When a superlattice of alternating (100) layers of anatase TiO<sub>2</sub> and SiO<sub>2</sub> (3 and 1 cation planes in turn, stress-free, space group Pmma, the ideal anatase cell's axes, single domain at 0 K and fixed strain) is calculated with GGA-PBEsol (remark: the same calculation in r2SCAN+rVV10 missed its lab check), the permittivity between fields of ±1 MV/cm (normal to the layers) is 32.3, the polarization induced by 1 MV/cm (normal to the layers) is 2.77 μC/cm² and the energy density stored at 1 MV/cm (normal to the layers) is 1.38 J/cm³.
When a perovskite BaTiO<sub>3</sub> supercell of 8 formula units with 1 Ti replaced by Sc and 1 H added interstitially (stress-free P1 cell, most stable ordering found, pseudocubic frame with a ≤ b ≤ c, single-domain state at 0 K, strain held fixed) is calculated with GGA-PBEsol (remark: the same calculation in r2SCAN+rVV10 missed its lab check; seems to include a switch that may be irreversible; the cell is polar, so this may be a frozen ferroelectric's response), the permittivity between fields of ±1 MV/cm (along a) is 143, the polarization induced by 1 MV/cm (along a, in the stiffer sense) is 5.53 μC/cm², the energy density stored at 1 MV/cm (along a, in the stiffer sense) is 2.71 J/cm³, the polarization induced by 1 MV/cm (along a, in the softer sense) is 19.64 μC/cm² and the energy density stored at 1 MV/cm (along a, in the softer sense) is 8.08 J/cm³.